Simulation summary

The reaction H2 → H* + H* (dissociative adsorption) on bare wurtzite ZnO(10-10) (simulation box cross-sectional area: 1.34 nm2) was studied in r2SCAN+rVV10, where its H-O distance at the transition state (a bond that the reaction forms) equals 1.38 Å, its H-Zn distance at the transition state (a bond that the reaction forms) equals 1.76 Å, its H-H distance at the transition state (a bond that the reaction breaks) equals 0.92 Å and its lower bound on the transition state's imaginary frequency equals 603 cm-1.